Calculations on tetragonal AuAlSnSe4 (I-4) with HSE06 yield a mean atomic volume of 26.8 Å3/atom.

With r²SCAN, we obtain for CaRhP (P42/mmc) a mean atomic volume of 23.0 Å3/atom.